Compound & Space group & Method & Elastic constant C33 [GPa] & Elastic constant C44 [GPa] & Drude plasma energy (mean over directions) [eV] & Drude plasma energy (in the basal plane) [eV] & Drude plasma energy (along c) [eV] & Resistivity times mean free path, ρλ (mean over directions) [10⁻¹⁶ Ω m²] \\
\hline
BaCaCu$_{2}$Si$_{2}$ & P$\bar{3}$m1, no. 164 & DFT-PBEsol & 78.31 & 31.97 & 4.769 & 5.542 & 2.606 & 12.46 \\